Calculated properties

With rev-vdW-DF2, we obtain for monoclinic Rb3TaTeSePo2 in Cm a formation energy of -0.74 eV per atom.